Calculated properties

With LAK on r2SCAN geometries, we obtain for InGaZnO4 (R3m) with W on 11.1% of the Ga sites (1.4×10²¹ cm⁻³) (crystal with Ga and Zn in separate layers, periodic array of neutral dopants, at the undoped r2SCAN lattice, site symmetry m, no spin-orbit coupling) (remark: not checked against measurements; another form is close in energy, and other methods may prefer it) a magnetic moment per dopant of 2.01 μB, a magnetic moment on W of 1.55 μB and a magnetic moment on W's neighbors of 0.16 μB.
Calculations on heavily gallium-doped 3C-SiC (F-43m) with 1.56% carbon-site substitution (7.6×10²⁰ cm⁻³) (periodic neutral impurities, r2SCAN lattice of the undoped host, spin-orbit coupling neglected) with r2SCAN (remark: not checked against measurements) yield a magnetic moment per dopant of 1 μB, a magnetic moment on Ga of 0.22 μB and a magnetic moment on Ga's neighbors of 0.16 μB.
With HSE06 on r2SCAN geometries, we obtain for heavily niobium-doped In₂O₃ (Ia-3) with 6.25% indium-site substitution (1.9×10²¹ cm⁻³) (periodic neutral impurity centers of point group 2, first coordination shell of 6 O, pristine r2SCAN lattice vectors, non-SOC calculation) (remark: not checked against measurements; another form is close in energy, and other methods may prefer it) a magnetic moment per dopant of 0.56 μB, a magnetic moment on Nb of 0.72 μB and a magnetic moment on Nb's neighbors of -0.05 μB.
With LAK on r2SCAN geometries, we obtain for heavily doped InGaZnO₄ (R3m) in which 1.4×10²¹ niobium atoms per cm³ replace 11.1% of the zinc atoms (non-SOC calculation, crystal with distinct Ga and Zn layers, ordered array of charge-neutral dopants, undoped lattice constants from r2SCAN) (remark: not checked against measurements) a magnetic moment per dopant of 1.91 μB, a magnetic moment on Nb of 1.44 μB and a magnetic moment on Nb's neighbors of 0.07 μB.
With LAK on r2SCAN geometries, we obtain for heavily boron-doped 4H-SiC (P6_3mc) with 0.781% carbon-site substitution (3.8×10²⁰ cm⁻³) (dopants: neutral and periodic, site: quasi-cubic, neighbors: 4 Si, lattice: undoped r2SCAN, site symmetry: 3m, SOC: off) (remark: not checked against measurements; another form is close in energy, and other methods may prefer it; its carriers are neither clearly free nor bound) a magnetic moment per dopant of 0.60 μB, a magnetic moment on B of 0.09 μB and a magnetic moment on B's neighbors of 0.05 μB.
With HSE06 on r2SCAN geometries, we obtain for heavily doped InGaZnO₄ (R3m) in which 1.4×10²¹ niobium atoms per cm³ replace 11.1% of the gallium atoms (Ga and Zn ordered into separate layers, periodic C_1h impurity centers in the neutral charge state, lattice vectors from r2SCAN before doping, SOC off) (remark: not checked against measurements; another form is close in energy, and other methods may prefer it) a magnetic moment per dopant of 1 μB, a magnetic moment on Nb of 0.78 μB and a magnetic moment on Nb's neighbors of 0.04 μB.
With LAK on r2SCAN geometries, we obtain for heavily indium-doped 3C-SiC (F-43m) with 0.926% silicon-site substitution (4.5×10²⁰ cm⁻³) (periodic neutral impurities, r2SCAN lattice of the undoped host, spin-orbit coupling neglected) (remark: not checked against measurements; its carriers are neither clearly free nor bound) a magnetic moment per dopant of 0.69 μB, a magnetic moment on In of 0.05 μB and a magnetic moment on In's neighbors of 0.15 μB.
With r2SCAN+rVV10, we obtain for hexagonal WSe₂ (2H, P63/mmc) with 12.5% Nb occupancy of the W site (2.0×10²¹ Nb atoms/cm³) (bulk layered crystal, periodic array of neutral dopants, at the undoped r2SCAN+rVV10 lattice, site symmetry -6m2) (remark: not checked against measurements; the moment in the relaxation may come from a coarse k-mesh) a magnetic moment per dopant of 0.30 μB.